Calculated properties

Crystal  System  Theory  Remark  Result
H-terminated Si(001)-(2×1) stepped surface whose SB step edges are rebonded  reaction Si3H8(g) + H* → Si2H5* + SiH4(g) (exchange with a surface group; the molecule's Si atom gives one of its own H atoms to the leaving group, and takes the surface's) at a surface Si atom that is rebonded to a step, cell cross-section 4.73 nm² parallel to the surface  transition-state theory on RPBE//r2SCAN+rVV10  not checked against measurements  log10 of the rate of crossing the barrier in s⁻¹ (from the gas at 1 Torr, per free site, 400 °C) -14.7; log10 of the rate of crossing the barrier in s⁻¹ (from the gas at 1 Torr, per free site, 600 °C) -10.9; log10 of the rate of crossing the barrier in s⁻¹ (from the gas at 1 Torr, per free site, 800 °C) -8.5; log10 of the rate of crossing the barrier in s⁻¹ (from the gas at 1 Torr, per free site, 1000 °C) -6.9
(101) surface of α-cristobalite SiO2 with a single-silanol density of 4.9 nm⁻²  etch step (*O)2SiCl2 + HF(g) → (*O)SiCl2F + *OH (HF breaking the Si-O back bond; once the site has reacted with 1 HCl), computational cell spanning 1.63 nm² in the surface plane  transition-state theory on rev-vdW-DF2//r2SCAN+rVV10  r2SCAN+rVV10 missed its lab check on barriers  log10 of the rate of crossing the barrier in s⁻¹ (from the gas at 1 Torr, per free site, 25 °C) -14.0; log10 of the rate of crossing the barrier in s⁻¹ (from the gas at 1 Torr, per free site, 250 °C) -7.1; log10 of the rate of crossing the barrier in s⁻¹ (from the gas at 1 Torr, per free site, 600 °C) -3.3; log10 of the rate constant of crossing the barrier in s⁻¹ (from the adsorbed state, 25 °C) -13.3; log10 of the rate constant of crossing the barrier in s⁻¹ (from the adsorbed state, 250 °C) -2.4; log10 of the rate constant of crossing the barrier in s⁻¹ (from the adsorbed state, 600 °C) 3.3
β-Si3N4(0001) surface with 6.0 NH2 groups and 6.0 NH groups per nm²  etch step (*N)2(*NH)SiCl + HF(g) → (*N)2SiClF···*NH2 (HF adding across the Si-N back bond (to *NH)), computational cell spanning 1.50 nm² in the surface plane  transition-state theory on rev-vdW-DF2//r2SCAN+rVV10  r2SCAN+rVV10 missed its lab check on barriers  log10 of the rate of crossing the barrier in s⁻¹ (from the gas at 1 Torr, per free site, 250 °C) -5.5; log10 of the rate of crossing the barrier in s⁻¹ (from the gas at 1 Torr, per free site, 600 °C) -2.3; log10 of the rate constant of crossing the barrier in s⁻¹ (from the adsorbed state, 25 °C) -12.9; log10 of the rate constant of crossing the barrier in s⁻¹ (from the adsorbed state, 250 °C) -2.1; log10 of the rate constant of crossing the barrier in s⁻¹ (from the adsorbed state, 600 °C) 3.7
adsorbate-free Ge(001)-(2×1)  reaction AsH3(g) → AsH2* + H* (dissociative adsorption; AsH2 goes to the Si atom and H to the Ge atom) at the two atoms of one dimer (bare Ge and bare Si), cell cross-section 2.56 nm² parallel to the surface  transition-state theory on HSE06-D3(BJ)//r2SCAN+rVV10  r2SCAN+rVV10 missed its lab check on barriers  log10 of the rate of crossing the barrier in s⁻¹ (from the gas at 1 Torr, per free site, 500 °C) 4.4; log10 of the rate constant of crossing the barrier in s⁻¹ (from the adsorbed state, 300 °C) 6.7; log10 of the rate constant of crossing the barrier in s⁻¹ (from the adsorbed state, 400 °C) 7.6; log10 of the rate constant of crossing the barrier in s⁻¹ (from the adsorbed state, 500 °C) 8.3
4H-SiC(0001), with one H on each top Si atom  etch step (*C)3SiH + H2O(g) → (*C)3Si(OH) + H2(g) (H2O replacing H), 0.98 nm² cell  transition-state theory on HSE06-D3(BJ)//r2SCAN+rVV10 with a CCSD(T) cluster correction  r2SCAN+rVV10 missed its lab check on barriers; on the hexagonally stacked one of this polytype's two terraces  log10 of the rate of crossing the barrier in s⁻¹ (from the gas at 1 Torr, per free site, 25 °C) -26.0; log10 of the rate of crossing the barrier in s⁻¹ (from the gas at 1 Torr, per free site, 250 °C) -13.9; log10 of the rate of crossing the barrier in s⁻¹ (from the gas at 1 Torr, per free site, 600 °C) -7.4; log10 of the rate constant of crossing the barrier in s⁻¹ (from the adsorbed state, 25 °C) -20.0
adsorbate-free Ge(001)-(2×1)  reaction NH3(g) → NH2* + H* (dissociative adsorption) at neighbouring atoms of two dimers in one row (bare Ge and bare Ge), cell cross-section 2.56 nm² parallel to the surface  transition-state theory on RPBE//r2SCAN+rVV10  r2SCAN+rVV10 missed its lab check on barriers  log10 of the rate of crossing the barrier in s⁻¹ (from the gas at 1 Torr, per free site, 300 °C) -3.5; log10 of the rate of crossing the barrier in s⁻¹ (from the gas at 1 Torr, per free site, 400 °C) -2.7; log10 of the rate of crossing the barrier in s⁻¹ (from the gas at 1 Torr, per free site, 500 °C) -2.1; log10 of the rate constant of crossing the barrier in s⁻¹ (from the adsorbed state, 300 °C) 2.1; log10 of the rate constant of crossing the barrier in s⁻¹ (from the adsorbed state, 400 °C) 3.5; log10 of the rate constant of crossing the barrier in s⁻¹ (from the adsorbed state, 500 °C) 4.7